{"compound": "reconstructed fluorinated monoclinic ZrO2(-111) surface bearing F, after adsorption of 0.8 HF/nm²", "system": "surface area of 1.33 nm² per cell", "method": "r2SCAN+rVV10", "remark": "a rebuilt layer, which a real surface needn't reach", "mean Bader charge per added hydrogen atom bonded to 1 O [e]": 0.65, "mean H-O bond length for added H bonded to 1 O [Å]": 0.976}
{"compound": "reaction SnFBr2(g) + e⁻ → SnBr2⁺(g) + F⁻(g) + e⁻", "method": "r2SCAN-D4//ωB97X-D3(BJ)", "remark": "not checked against measurements", "E_th (thermochemical, 0 K) [eV]": 9.23}
{"compound": "amorphous gallium zinc oxide with an atomic Ga:Zn ratio of 1:2", "system": "Zn atom (bonded to 4 O; 3.10 Å from the defect) at interstitial H (charge -1; as H on metal; nearest metals Zn at 1.7 Å, Zn at 1.7 Å, Zn at 2.8 Å, Ga at 2.8 Å and Zn at 3.1 Å)", "method": "HSE06 on r2SCAN geometries", "remark": "such values missed their lab check; a learned potential made the glass; usually not the lowest form at this charge", "⁶⁷Zn C_Q [MHz]": -25.4}
{"compound": "amorphous InGaZnO4 of low density (5.53 g/cm³)", "system": "Ga atom (bonded to 4 O; 3.78 Å from the defect) at an O vacancy (charge 0; the missing O was bonded to 1 Ga and 2 Zn; nearest metals Ga at 1.4 Å, Zn at 1.8 Å, Ga at 2.9 Å, Zn at 3.1 Å and Ga at 3.8 Å)", "method": "HSE06 on r2SCAN geometries", "remark": "such values missed their lab check; a learned potential made the glass", "⁷¹Ga C_Q [MHz]": -19.4}
{"compound": "the reaction Ru(C2H5)(CO)2* → Ru(C2H5)(CO)* + CO* on Ru(10-11)", "method": "optB88-vdW//rev-vdW-DF2", "remark": "the same calculation in rev-vdW-DF2 missed its lab check", "forward activation barrier from the adsorbed reactant [eV]": 0.07}
{"compound": "amorphous SiOₓ with x = 1.75 (modelled as Si40O70)", "system": "reaction Si-O + HF → Si-F + H-O of one molecule with one Si-O bond, at one 1.63 Å bond picked for a low transition state, with the attacked Si bonded to 4 O, and the leaving O to 2 Si at an angle of 119° to the bond, with the molecule beside it, before it reacts", "method": "r2SCAN+rVV10", "remark": "the glass is a bond-switching model", "partial charge of the attacked silicon from Bader analysis [e]": 3.26, "Bader charge of the leaving oxygen [e]": -1.61, "Bader effective charge of the F atom originating from the molecule [e]": -0.80, "Bader charge of the transferred hydrogen [e]": 0.74}
{"compound": "non-crystalline Ga2O3", "system": "O atom (neighbours Ga at 1.88 Å (which has 5 O), Ga at 1.92 Å (4 O), Ga at 1.99 Å (6 O)), defect-free quenched configuration #4, spectral broadening 1 eV, measured ZnO peak used as the energy calibration standard", "method": "r2SCAN with a full core hole", "remark": "not checked against measurements; a learned potential made the glass", "O K-edge absorption cross section at the 1st of 3 peaks [Mb]": 1.02, "O K-edge XAS peak cross-section (peak 2 of 3) [Mb]": 0.81, "maximum cross-section of the 3rd of 3 peaks in the O K-edge absorption spectrum [Mb]": 0.43}
{"compound": "tetragonal P42/nmc ZrO2 with La substituting 3.12% of the cation sites and Cl substituting 1.56% of the anion sites", "system": "zero external stress, random alloy modelled by one Zr31LaO63Cl SQS", "method": "LDA", "remark": "the same calculation in r2SCAN+rVV10 missed its lab check; the tetragonal cell is distorted, and is tetragonal only on average; functionals disagree widely", "mean strain-clamped static permittivity, electronic plus ionic": 42.7, "minimum principal value of the static relative permittivity tensor at fixed strain": 23.0, "intermediate principal value of the clamped static dielectric tensor": 42.4, "largest principal static ε_r at constant strain": 62.7}